* PdAg3, slab cut parallel to the (100) plane, around 10 Å in thickness: r²SCAN E_vac − E_F 4.4 eV
* YInN2 (space group No. 129), (1 0 0) face, 5.2 Å thick layer: GGA-PBEsol E_vac − E_F 3.7 eV
* titanium disulfide (TiS2) (space group No. 164), two-dimensional crystal, 3-layer stack: PBE+D3(BJ) E_vac − E_F 5.8 eV
* L10 PdNi, (1 1 0) face, 9.4 Å thick layer: RPBE E_vac − E_F 4.8 eV
* NbAs (space group I41md), (100) surface, 8.6 Å film: rev-vdW-DF2 E_vac − E_F 4.8 eV
* NiAl6 (space group No. 166), (11-20) face, 4.2 Å thick layer: LDA E_vac − E_F 4.4 eV
* HfMoN2 (space group P-6m2), (11-20) surface, 8.8 Å film: GGA-PBEsol E_vac − E_F 4.1 eV
* CsMnP (space group P4/nmm), (100) surface, 5.7 Å film: GGA-PBEsol E_vac − E_F 2.2 eV
* AgAl5 (space group No. 12), (1 0 0) face, 14.0 Å thick layer: WC E_vac − E_F 3.9 eV
* HfZrN2 (space group No. 59), (0 0 1) face, 16.5 Å thick layer: r²SCAN E_vac − E_F 3.6 eV
* TiCrN2 (space group No. 123), (1 1 0) face, 4.2 Å thick layer: GGA-PBEsol E_vac − E_F 3.4 eV
* WGeSi (space group No. 107), (1 0 0) face, 6.5 Å thick layer: GGA-PBEsol E_vac − E_F 4.9 eV
* WNi (space group P4/mmm), (110) surface, 3.7 Å film: r²SCAN E_vac − E_F 4.4 eV
* WC-type niobium nitride, (11-20) face, 8.8 Å thick layer: GGA-PBE E_vac − E_F 4.1 eV; vs observed: NbN (phase not stated): work function 3.92 eV
* VWSi4 (space group No. 65), (0 1 0) face, 3.9 Å thick layer: GGA-PBE E_vac − E_F 4.4 eV
* α-tungsten disilicide, (0 0 1) face, 3.9 Å thick layer: GGA-PBEsol E_vac − E_F 4.5 eV; vs observed: WSi2 (I4/mmm): work function 4.62 eV
* GeGaSbTe4, Sn on the Ge site (SnGe) in a sheet, on 1 of 4 sublattice sites: GGA-PBE (remark: doubtful) E_vac − E_F 4.8 eV
* HfZr2TiN2 (space group No. 38), (0 1 0) face, 3.8 Å thick layer: optB88-vdW E_vac − E_F 3.0 eV
* niobium phosphide (NbP) (space group No. 109), (1 1 0) face, 5.9 Å thick layer: GGA-PBE E_vac − E_F 3.8 eV
* Hf2GaSi (space group Pmn21), (100) surface, 5.6 Å film: GGA-PBEsol E_vac − E_F 4.2 eV
* ScNbSi2 (space group Pmc21), (010) surface, 10.4 Å film: GGA-PBE E_vac − E_F 3.7 eV
* lanthanum dihydride (LaH2), slab cut parallel to the (111) plane, around 10 Å in thickness: GGA-PBE E_vac − E_F 2.4 eV
* TiNiGe (space group No. 62), (0 1 0) face, 7.4 Å thick layer: GGA-PBE E_vac − E_F 4.1 eV
* Ni (space group Fm-3m), (110) surface, 3.7 Å film: GGA-PBEsol E_vac − E_F 4.1 eV; vs observed: work function 5.04 eV (fcc, single crystal, (110) face, photoemission)
* orthorhombic copper germanium selenide (space group No. 44), (1 0 0) face, 6.0 Å thick layer: GGA-PBEsol E_vac − E_F 5.2 eV
* W2MoN3 (space group Cm), (010) surface, 7.2 Å film: GGA-PBE E_vac − E_F 4.5 eV
* HfPtSe3Te (space group No. 6), two-dimensional crystal, 2-layer stack: r2SCAN+D3(BJ) (remark: doubtful) E_vac − E_F 5.0 eV
* FePTe3 (space group No. 12), two-dimensional crystal, 2-layer stack: rev-vdW-DF2 (remark: doubtful) E_vac − E_F 4.8 eV
* ScAuGe (space group P63mc), (10-10) surface, 3.7 Å film: GGA-PBEsol E_vac − E_F 4.5 eV
* CaGeSi (space group No. 160), (11-20) face, 11.8 Å thick layer: r²SCAN E_vac − E_F 3.1 eV
* TiGaSb (space group No. 43), (1 0 0) face, 6.7 Å thick layer: GGA-PBE E_vac − E_F 4.1 eV
* HfZr2N3 (space group No. 71), (0 1 0) face, 9.1 Å thick layer: GGA-PBE E_vac − E_F 2.1 eV